DFT results

SrHgF4 (Pmc21); r²SCAN+rVV10; ΔHf: -3.0 eV atom⁻¹
VMn3O6 (R3, No. 146); r²SCAN+U; ΔHf: -2.1 eV atom⁻¹
LuTaO4 (P4/nbm); r²SCANh; ΔHf: -3.3 eV atom⁻¹
LiOCN (R3m, No. 160); PBE; ΔHf: -1.0 eV atom⁻¹
AuLaSb2 (P4/nmm, No. 129); r²SCAN+rVV10; ΔHf: -0.9 eV atom⁻¹
Au3PtCs5 (Cmcm, No. 63); r2SCAN; ΔHf: -0.2 eV atom⁻¹
SnKRbS2 (Pnma, No. 62); r²SCAN+rVV10; ΔHf: -1.1 eV atom⁻¹
TcI2Cl2 (P2/c, No. 13); r2SCAN; ΔHf: -0.6 eV atom⁻¹
ScCrO2(OH)2 (Fdd2); r2SCAN; ΔHf: -2.3 eV atom⁻¹
GdSc2 (P6/mmm); PBE; ΔHf: 0.1 eV atom⁻¹
RbAgTiF6 (P312); r2SCAN; ΔHf: -3.0 eV atom⁻¹
spinel Cr2ZnSe4; r2SCAN; ΔHf: -0.9 eV atom⁻¹
CaNa2Se2 (Ima2, No. 46); r²SCAN+rVV10; ΔHf: -1.6 eV atom⁻¹
ThCl4 (I41/amd, No. 141), treated as non-magnetic; r²SCAN+rVV10; ΔHf: -2.6 eV atom⁻¹; vs expt.: ThCl4 (I41/amd): formation enthalpy = -1186.2 kJ/mol (298 K)
SnPr2S5 (Pbam, No. 55); r2SCAN; ΔHf: -1.7 eV atom⁻¹
TaLuSr2O6 (I4/m, No. 87); r²SCANh; ΔHf: -3.5 eV atom⁻¹
CdFeF4 (P2/c); r²SCAN+U; ΔHf: -2.5 eV atom⁻¹
CaY2Ir (Pnma); r2SCAN; ΔHf: -0.5 eV atom⁻¹
CoMgCl4 (P2/m, No. 10); r²SCAN+U; ΔHf: -1.6 eV atom⁻¹
YAlMoO6 (P21); PBE; ΔHf: -2.7 eV atom⁻¹
KPt2Cd4 (P4/mmm); r2SCAN; ΔHf: -0.2 eV atom⁻¹
ZnCsCl3 (Pnma, No. 62); r²SCAN+rVV10; ΔHf: -1.9 eV atom⁻¹
Pt7Co9Lu2 (I4/mmm, No. 139); PBEsol; ΔHf: -0.4 eV atom⁻¹
IrGdGe (Pnma, No. 62); r2SCAN; ΔHf: -0.9 eV atom⁻¹
Ga3Ba2GeH3 (P3m1, No. 156); r2SCAN; ΔHf: -0.6 eV atom⁻¹
BiOF (Imm2, No. 44); PBE; ΔHf: -1.7 eV atom⁻¹
Tc2RuPd (P63/mmc); r2SCAN; ΔHf: 0.0 eV atom⁻¹
Fe2Sc (Fd-3m, No. 227); r2SCAN; ΔHf: -0.2 eV atom⁻¹
Tl3Pd2NiY3 (P-62m, No. 189); r2SCAN; ΔHf: -0.6 eV atom⁻¹
AlCuLa2O5 (P-6m2, No. 187); PBE; ΔHf: -2.7 eV atom⁻¹
AlMg3LuYb3 (R-3m, No. 166); r2SCAN; ΔHf: -0.2 eV atom⁻¹
Ga2MnNaAs (P4/nmm, No. 129); r2SCAN; ΔHf: -0.4 eV atom⁻¹